Simulation summary

Within HSE06 hybrid DFT, a two-dimensional (2D) nanosheet of ZrReSe$_4$ (space group C2/m) (1 layer) (remark: doubtful: the cells may differ in a second way, such as a distortion that only some of them made, so their differences needn't come from the stated change) is found to have a density of states N(E) averaged over approximately E<sub>F</sub> ± 0.2 eV of 0.236 states/eV per atom.